First-principles data

compound; system; method; remark; NQCC C_Q for ¹⁷O [MHz]; η (EFG)
a-InGaZnO4 model prepared by cooling at 3 K/ps; "O atom (bonded to 2 Ga and 1 Zn; 2.67 Å from the defect) at interstitial H (charge +1; as a hydroxyl; nearest metals Zn at 2.3 Å, Ga at 2.4 Å, Zn at 2.4 Å, In at 2.6 Å and Zn at 2.7 Å)"; r²SCAN; "such values missed their lab check; a learned potential made the glass"; 4.69; 0.88